one Sc atom on free-standing monolayer h-BN with a four-atom hole (one B and its three neighbours) by rev-vdW-DF2 on r2SCAN+rVV10 geometries (remark: the same calculation in r2SCAN+rVV10 missed its lab check) -> maximum binding energy over all sites, relative to the free atom (positive = bound) 2.88 eV, relative energy of the deepest site (zero: adatom on pristine sheet) -2.34 eV
Hf<sub>0.5</sub>Zr<sub>0.5</sub>O<sub>2</sub>, antipolar o-phase (Pbca), Al on 6.25% of cation sites, 1.56% of O sites vacant for charge compensation and another 1.56% of O sites vacant without compensation, no applied stress, one SQS realization with cell contents Hf<sub>15</sub>Zr<sub>15</sub>Al<sub>2</sub>O<sub>62</sub> by r2SCAN+rVV10 -> average effective coordination number of O 3.3, average first-shell bond length of O 2.115 Å
bare (110) face of molybdenum, reaction MoO2Cl2 → MoO2Cl2* (between the inhibitors) at a full inhibitor layer of ethanol (bound by EtOH → C2H5O* + ½ H2; 5.9 per nm²), 1.54 nm² supercell by r2SCAN+rVV10 (remark: not checked against measurements; the inhibitors move aside, over an unknown barrier) -> reaction energy with the products still adsorbed, referenced to the separated reactants -3.47 eV
Si(100) 2×1 with both atoms of every dimer bearing one H, etch step (*Si)2(*SiH)SiH + F(g) → (*Si)2(*SiH)Si• + HF(g) (F• taking H), 1.18 nm² surface cell by r2SCAN+rVV10 -> ΔZPE of reaction (separated reactants → separated products) 0.04 eV